{"compound": "gas-phase protolysis Si(CH3)3(N(CH3)2) + HI → SiI(CH3)3 + HN(CH3)2", "method": "PW6B95-D3(BJ)//ωB97X-D3(BJ)", "ΔH_rxn at 298 K [kJ/mol]": -43.5}
{"compound": "gas-phase reaction SnMe4 + H2S → SnMe3(SH) + CH4", "method": "ωB97M-V//PBE0-D3(BJ)", "remark": "not checked against measurements", "enthalpy of reaction at 298 K [kJ/mol]": -88.0, "Gibbs energy change on reaction at 298 K and 1 bar [kJ/mol]": -90, "Gibbs energy change on reaction at 500 K and 1 bar [kJ/mol]": -92, "Gibbs energy change on reaction at 700 K and 1 bar [kJ/mol]": -93}
{"compound": "the gas-phase reaction Hacac → CH3CCC(CH3)O + H2O", "system": "Hacac: acetylacetone (enol)", "method": "r2SCAN+rVV10//PBE0-D3(BJ)", "remark": "not checked against measurements", "enthalpy of reaction at 298 K [kJ/mol]": 208.5}
{"compound": "gas-phase protolysis Pt(acac)2 + HCl → Pt(acac)Cl + Hacac", "system": "Hacac: acetylacetone (enol), acac: acetylacetonate", "method": "PW6B95-D3(BJ)//ωB97X-D3(BJ)", "remark": "the same calculation in ωB97M-V missed its lab check on transition metals' reaction enthalpies", "ΔH_rxn at 298 K [kJ/mol]": 108.4}
{"compound": "gas-phase reaction MoOCl4 → MoOCl3 + Cl", "method": "RPBE//PBE0-D3(BJ)", "enthalpy of reaction at 298 K [kJ/mol]": 207.0}
{"compound": "gas-phase reaction SiI(CH3)3 → SiI(CH3)2 + CH3", "method": "CCSD(T)//PBE0-D3(BJ)", "remark": "not checked against measurements", "enthalpy of reaction at 298 K [kJ/mol]": 378.9}
{"compound": "gas-phase ligand exchange between BBr3 and AlH(CH3)2 to form BHBr2 and Al(CH3)2Br", "method": "r2SCAN-D4//ωB97X-D3(BJ)", "remark": "not checked against measurements", "ΔH_rxn at 298 K [kJ/mol]": -109.2}
{"compound": "the gas-phase reaction SiI2(CH3)2 → C2H6 + SiI2", "method": "r2SCAN+rVV10//PBE0-D3(BJ)", "remark": "not checked against measurements", "enthalpy of reaction at 298 K [kJ/mol]": 209.7}
{"compound": "gas-phase reaction PdCp(allyl) + NH3 → PdCp(NH2) + propene", "method": "PBE0-D3(BJ)", "remark": "not checked against measurements; a ground state's spin is unsure", "enthalpy of reaction at 298 K [kJ/mol]": 153.6, "ΔrS(298 K, 1 bar) [J/(mol K)]": 47}
{"compound": "gas-phase reaction Hf(NMe2)3(NiPr2) → HfH(NMe2)3 + iPrN=CMe2", "method": "PBE0-D3(BJ)", "remark": "not checked against measurements", "enthalpy of reaction at 298 K [kJ/mol]": 173.2, "ΔrS(298 K, 1 bar) [J/(mol K)]": 199}
{"compound": "the gas-phase reaction La(OEt)3 → La(OH)(OEt)2 + C2H4", "method": "ωB97M-V//PBE0-D3(BJ)", "remark": "not checked against measurements", "enthalpy of reaction at 298 K [kJ/mol]": 56.8, "Gibbs energy change on reaction at 298 K and 1 bar [kJ/mol]": 10, "Gibbs energy change on reaction at 500 K and 1 bar [kJ/mol]": -24, "Gibbs energy change on reaction at 700 K and 1 bar [kJ/mol]": -59}
{"compound": "reaction of SiH3N(CH3)2 with SiHCl3 to form SiH3SiCl3 and HN(CH3)2 in the gas phase", "method": "PW6B95-D3(BJ)//ωB97X-D3(BJ)", "remark": "not checked against measurements", "ΔH_rxn at 298 K [kJ/mol]": 41.2}
{"compound": "gas-phase reaction PH2(OMe) → PH3 + HCHO", "method": "ωB97M(2)//PBE0-D3(BJ)", "remark": "not checked against measurements", "enthalpy of reaction at 298 K [kJ/mol]": 81.5}
{"compound": "gas-phase reaction Ru(cod)(CO)3 → Ru(cod)(CO)2 + CO", "system": "cod: 1,5-cyclooctadiene", "method": "ωB97M-V//PBE0-D3(BJ)", "remark": "this method missed its lab check", "enthalpy of reaction at 298 K [kJ/mol]": 135.1}
{"compound": "gas-phase reaction Sc(Me-amd)Cp2 → Sc(Me-amd)Cp + Cp", "system": "Me-amd: N,N'-dimethylacetamidinate", "method": "r2SCAN+rVV10//PBE0-D3(BJ)", "remark": "not checked against measurements", "enthalpy of reaction at 298 K [kJ/mol]": 394.7}
{"compound": "gas-phase reaction Rh(EtCp)(C2H4)2 + NH3 → Rh(NH2)(C2H4)2 + EtCpH", "method": "CCSD(T)//PBE0-D3(BJ)", "remark": "not checked against measurements", "enthalpy of reaction at 298 K [kJ/mol]": 221.1}
{"compound": "the gas-phase oxidative addition Rh(acac) + NH3 → RhH(acac)(NH2)", "system": "acac: acetylacetonate", "method": "PBE0-D3(BJ)//ωB97X-D3(BJ)", "remark": "the same calculation in ωB97M-V missed its lab check on transition metals' reaction enthalpies; a ground state's spin is unsure", "ΔH_rxn at 298 K [kJ/mol]": -73.7}
{"compound": "gas-phase reaction Al(CH3CH(CH2)CH3)2(iPr-amd) → Al(CH3CH(CH2)CH3)2 + iPr-amd", "system": "iPr-amd: N,N'-diisopropylacetamidinate", "method": "r2SCAN+rVV10//PBE0-D3(BJ)", "remark": "not checked against measurements", "enthalpy of reaction at 298 K [kJ/mol]": 490.5}
{"compound": "gas-phase reaction Al(CH3CH(CH2)CH3)I2 → Al(CH3)I2 + CH3CHCH2", "method": "CCSD(T)//PBE0-D3(BJ)", "remark": "not checked against measurements", "enthalpy of reaction at 298 K [kJ/mol]": 80.5}
{"compound": "gas-phase reaction NbI4 → NbI3 + I", "method": "r2SCAN+rVV10//PBE0-D3(BJ)", "remark": "not checked against measurements", "enthalpy of reaction at 298 K [kJ/mol]": 283.3}
{"compound": "gas-phase reaction MoI4 + SiH4 → MoHI3 + SiH3I", "method": "ωB97M-V//PBE0-D3(BJ)", "remark": "not checked against measurements", "enthalpy of reaction at 298 K [kJ/mol]": 46.7, "Gibbs energy change on reaction at 298 K and 1 bar [kJ/mol]": 34, "Gibbs energy change on reaction at 500 K and 1 bar [kJ/mol]": 24, "Gibbs energy change on reaction at 700 K and 1 bar [kJ/mol]": 13}
{"compound": "gas-phase reaction Zn(N(CH3)2)(C2H5) → ZnH(C2H5) + CH3NCH2", "method": "rev-vdW-DF2//PBE0-D3(BJ)", "remark": "not checked against measurements", "enthalpy of reaction at 298 K [kJ/mol]": 97.3}
{"compound": "gas-phase insertion reaction of SiH2 with SiH(CH3)3 giving CH3Si(CH3)2SiH3", "method": "PW6B95-D3(BJ)//ωB97X-D3(BJ)", "ΔH_rxn at 298 K [kJ/mol]": -229.4}
{"compound": "the gas-phase reaction CH3C(CH2)CH3 → CH3CCH2 + CH3", "method": "rev-vdW-DF2//PBE0-D3(BJ)", "remark": "not checked against measurements", "enthalpy of reaction at 298 K [kJ/mol]": 403.6}